{"compound": "layered hexagonal (held flat) AlN with In on 8.33% of the cation sites", "system": "clamped to the wurtzite phase's (0001) plane at -2% biaxial strain, one quasi-random Al44In4N48 cell", "method": "r2SCAN+rVV10", "average AIM (Bader) charge of Al [e]": 2.52, "average AIM (Bader) charge of In [e]": 1.64, "average AIM (Bader) charge of N [e]": -2.45}